{"formula": "Au5Cu4Ge", "sg": "P4/mmm", "xc": "HSE06", "calculated bandgap [eV]": 0.0}
{"formula": "LiZnCl3", "sg": "Cmc21", "case": "sheet, 2-layer", "xc": "HSE03", "calculated bandgap [eV]": 5.8}
{"formula": "TiZn (101) surface", "sg": "P4/mmm", "case": "4.5-Å-thick slab", "xc": "LDA (VWN)", "calculated bandgap [eV]": 0.0}
{"formula": "CaInBr3", "case": "(010) film, film thickness ~14 Å", "xc": "HISS+SOC", "calculated bandgap [eV]": 3.5}
{"formula": "Ti5Pd", "sg": "P4/mmm", "xc": "r2SCAN+rVV10", "calculated bandgap [eV]": 0.0}
{"formula": "Heusler MgNi2In (110) surface", "case": "8.6-Å-thick slab", "xc": "LDA", "calculated bandgap [eV]": 0.0}
{"formula": "manganese(II) fluorosulfate (MnS2O6F2)", "sg": "P-3", "case": "sheet, 1 monolayer", "xc": "HSE06+D3(BJ)", "calculated bandgap [eV]": 6.3}
{"formula": "Cs2ZnSi", "sg": "Cmcm", "xc": "HSE12s", "calculated bandgap [eV]": 0.9}